Calculations on TiMnLiO4 [#15] with r2SCAN+U shifted to the HSE06 gap yield a direct optical absorption onset E_onset at 1 μm⁻¹ of 2.88 eV, a computed absorption edge offset above Eg of 0.20 eV, a direct optical absorption onset E_onset at 10 μm⁻¹ of 3.45 eV, an α at 589 nm (direct transitions only) of 0.00 per μm and a maximum theoretical PV efficiency for a 0.5-micrometer-thick absorber (direct absorption only) of 5.5 %. With r2SCAN+U+rVV10, we obtain for NiAg2Rb3Br9 [#164] a magnetic moment per atom of 0.0 μ_B/atom. With r2SCAN+rVV10 shifted to the HSE06 gap, we obtain for CuBiF6 [#12] a b-axis refractive index at 589 nm of 1.90, a refractive index at 49° from [001] at a wavelength of 589 nm of 2.05 and a refractive index n at 39° from [100] (λ = 589 nm) of 2.35. With r2SCAN, we obtain for CuInGeS4 [I-4] a Cu 3d electron count per atom (filled states) of 9.7, a Cu 3d-band center vs. VBM (occupied states) of -1.29 eV, an In 5s electron count per atom (filled states) of 1.0, an In 5s-band center vs. VBM (occupied states) of -6.77 eV, an In 5p electron count per atom (filled states) of 1.5 and a Ge 4s electron count per atom (filled states) of 1.2. With r2SCAN, we obtain for Ca2MgAg4Zn3 [P-4m2] an ε2^inter(3 eV) of 2.6 and an ε2^inter(5 eV) of 3.7. With r2SCAN, we obtain for La2Cu2SnSi [P-6m2] an ε2^inter(0.5 eV) of 12, an ε2^inter(0.75 eV) of 23, an ε2^inter(1 eV) of 32, an ε2^inter(1.25 eV) of 33, an ε2^inter(1.5 eV) of 18 and an ε2^inter(2 eV) of 13. With r2SCAN, we obtain for Fe4Co [I4/mmm] (remark: metallic, and in good metals electrons carry most of the heat) a B/G ratio of 2.01, a compressional wave velocity of 6.22 km/s, a transverse acoustic velocity of 3.40 km/s, a mean sound speed of 3.79 km/s, a Debye characteristic temperature of 500 K and a κ_min of 1.4 W/(m·K). Calculations on CdBaSb [#12] with r2SCAN+rVV10 yield a CBM effective mass of 0.35 m0. With r2SCAN+rVV10, we obtain for LaSrSe2F [#129] a V/N of 26 Å3/atom. Calculations on NiTcF6 [R-3] with r2SCAN+U yield a formation energy per atom of -2.4 eV/atom. Calculations on SnAuAg14 [#38] with r2SCAN yield an average QTAIM charge of Ag of 0.00 e, an average QTAIM charge of Au of -0.47 e and an average QTAIM charge of Sn of 0.43 e. With r2SCAN, we obtain for Sn4Pd4Ba3 [#71] a spectral reflectance R(λ) at 450 nm of 41 %, a spectral reflectance R(λ) at 550 nm of 59 %, a spectral reflectance R(λ) at 633 nm of 61 % and a spectral reflectance R(λ) at 650 nm of 61 %. Calculations on HfInCuSe4 [#74] with r2SCAN shifted to the HSE06 gap yield a computed absorption edge offset above Eg of 0.03 eV, a direct optical absorption onset E_onset at 10 μm⁻¹ of 1.88 eV, an α at 589 nm (direct transitions only) of 13 per μm and a maximum theoretical PV efficiency for a 0.5-micrometer-thick absorber (direct absorption only) of 27.4 %. Calculations on Cu5AuGe [Cmmm] with r2SCAN yield a width of the hyperbolic region of 0.00 eV and a mean imaginary part of the interband dielectric function from 800 to 2500 nm of 38. With r2SCAN, we obtain for La3Ge5 [#63] a λ_dip (reflectance) of 660 nm and a dip reflectivity R_dip of 45 %. With r2SCAN+U, we obtain for CoAc2LiO6 [#139] a convex hull distance ΔE_hull of 0.0 meV per atom, a density ρ of 8.69 g cm⁻³ and an E_form (SOC) of -2.587 eV/atom. Calculations on Zn9Cu2Ba [#141] with r2SCAN yield a Re εr at 633 nm wavelength of -13 and an optical dielectric constant (imaginary part, 633 nm) of 36. With r2SCAN+U, we obtain for MnFe(PO4)2 [P21/m] an average Bader volume per Mn atom of 8.3 Å3, an average Bader volume per Fe atom of 7.9 Å3, an average Bader volume per P atom of 2.7 Å3 and an average Bader volume per O atom of 14.4 Å3. Calculations on Pu2YNaS4 [#10] with HSE06 yield a computed bandgap of 0.0 eV. Calculations on Au2Cu3Si [#8] with r2SCAN yield a Cu-3d N(EF) per eV per Cu atom of 0.093, an Au-5d N(EF) per eV per Au atom of 0.095 and a Si-3p N(EF) per eV per Si atom of 0.47. With r2SCAN, we obtain for BiInZr4N2 [#187] a Re εr at 633 nm wavelength of -2.1 and an optical dielectric constant (imaginary part, 633 nm) of 26. With r2SCAN, we obtain for PdPtSn [P21/m] an elastic constant C11 of 202 GPa, an elastic constant C12 of 141 GPa, an elastic constant C13 of 112 GPa, an elastic constant C22 of 184 GPa, an elastic constant C23 of 117 GPa and an elastic constant C33 of 202 GPa. Calculations on Ag2LaSi2 [#139] with r2SCAN yield an elastic constant C11 of 166 GPa, an elastic constant C12 of 52.5 GPa, an elastic constant C13 of 69.3 GPa, an elastic constant C33 of 162 GPa, an elastic constant C44 of 75.1 GPa and an elastic constant C66 of 50.5 GPa. Calculations on Nb4TaB6 [#65] with r2SCAN yield an ωp of 5.09 eV, a √⟨v_F²⟩ of 6.36 ×10⁵ m/s, a ρ0 × λ of 12.6 ×10⁻¹⁶ Ω m², a lowest Drude plasma frequency of 4.86 eV, a maximum Drude plasma frequency of 5.31 eV and a product of resistivity and electron mean free path along the most favourable axis of 11.7 ×10⁻¹⁶ Ω m².